PBEsol run on Ca8SnPbO10 (P4) finished: mixing enthalpy with respect to I4 Ca4PbO5 and I4 Ca4SnO5 = 1.117 meV per atom